amorphous Si0.5Ti0.25Zr0.25Ox was studied in r2SCAN+rVV10 (remark: a learned potential made the glass; this method failed its lab check; its conductivities tend to be low), where its diffuson thermal conductivity (Allen-Feldman) at room temperature equals 0.797 W m⁻¹ K⁻¹ and its thermal diffusivity κ/(ρc) at room temperature equals 0.392 mm²/s.
amorphous C34Si29H19N18 at 2.584 g/cm³ was studied in r2SCAN+rVV10 (remark: a learned potential made the glass; this method failed its lab check; its conductivities tend to be low), where its diffuson thermal conductivity (Allen-Feldman) at room temperature equals 1.21 W m⁻¹ K⁻¹ and its thermal diffusivity κ/(ρc) at room temperature equals 0.597 mm²/s.
amorphous silicon-boron-nitrogen-hydrogen (20 at.% Si, 29 at.% B, 21 at.% N and 30 at.% H, 1.978 g/cc) was studied in r2SCAN+rVV10 (remark: a learned potential made the glass; this method failed its lab check; its conductivities tend to be low), where its diffuson thermal conductivity (Allen-Feldman) at room temperature equals 0.709 W m⁻¹ K⁻¹ and its thermal diffusivity κ/(ρc) at room temperature equals 0.373 mm²/s.
amorphous H0.35Si0.3N0.25O0.1 (2.206 g/cc) was studied in r2SCAN+rVV10 (remark: a learned potential made the glass; this method failed its lab check; its conductivities tend to be low), where its diffuson thermal conductivity (Allen-Feldman) at room temperature equals 0.712 W m⁻¹ K⁻¹ and its thermal diffusivity κ/(ρc) at room temperature equals 0.378 mm²/s.
Within r2SCAN+rVV10, amorphous lanthanum yttrium aluminum oxynitride (Y/(La+Y+Al) = 0.24, Al/(La+Y+Al) = 0.22, N/(N+O) = 0.48) (remark: a learned potential made the glass; this method failed its lab check; its conductivities tend to be low) is found to have a diffuson thermal conductivity (Allen-Feldman) at room temperature of 0.705 W m⁻¹ K⁻¹ and a thermal diffusivity κ/(ρc) at room temperature of 0.349 mm²/s.
amorphous Se0.76Ag0.24 was studied in r2SCAN+rVV10 (remark: a learned potential made the glass; this method failed its lab check; its conductivities tend to be low), where its diffuson thermal conductivity (Allen-Feldman) at room temperature equals 0.189 W m⁻¹ K⁻¹ and its thermal diffusivity κ/(ρc) at room temperature equals 0.119 mm²/s.
Within r2SCAN+rVV10, amorphous Ge48Se27Te25 (remark: a learned potential made the glass; this method failed its lab check; its conductivities tend to be low) is found to have a diffuson thermal conductivity (Allen-Feldman) at room temperature of 0.187 W m⁻¹ K⁻¹ and a thermal diffusivity κ/(ρc) at room temperature of 0.133 mm²/s.
amorphous Sb0.38S0.24Te0.24Se0.14 was studied in r2SCAN+rVV10 (remark: a learned potential made the glass; this method failed its lab check; its conductivities tend to be low), where its diffuson thermal conductivity (Allen-Feldman) at room temperature equals 0.173 W m⁻¹ K⁻¹ and its thermal diffusivity κ/(ρc) at room temperature equals 0.136 mm²/s.
Within r2SCAN+rVV10, amorphous Sn0.48Zn0.37Ge0.15O1.63 (remark: a learned potential made the glass; this method failed its lab check; its conductivities tend to be low) is found to have a diffuson thermal conductivity (Allen-Feldman) at room temperature of 0.804 W m⁻¹ K⁻¹ and a thermal diffusivity κ/(ρc) at room temperature of 0.313 mm²/s.
amorphous Si-N (24 at.% N, balance Si, 2.488 g/cc) was studied in r2SCAN+rVV10 (remark: a learned potential made the glass; this method failed its lab check; its conductivities tend to be low), where its diffuson thermal conductivity (Allen-Feldman) at room temperature equals 0.820 W m⁻¹ K⁻¹ and its thermal diffusivity κ/(ρc) at room temperature equals 0.457 mm²/s.
Within r2SCAN+rVV10, amorphous Si0.55B0.23Al0.22O1.78 (remark: a learned potential made the glass; the cells have voids; this method failed its lab check; its conductivities tend to be low) is found to have a diffuson thermal conductivity (Allen-Feldman) at room temperature of 0.820 W m⁻¹ K⁻¹ and a thermal diffusivity κ/(ρc) at room temperature of 0.481 mm²/s.
amorphous silicon yttrium oxynitride (Y/(Si+Y) = 0.39, N/(N+O) = 0.17) was studied in r2SCAN+rVV10 (remark: a learned potential made the glass; this method failed its lab check; its conductivities tend to be low), where its diffuson thermal conductivity (Allen-Feldman) at room temperature equals 0.771 W m⁻¹ K⁻¹ and its thermal diffusivity κ/(ρc) at room temperature equals 0.369 mm²/s.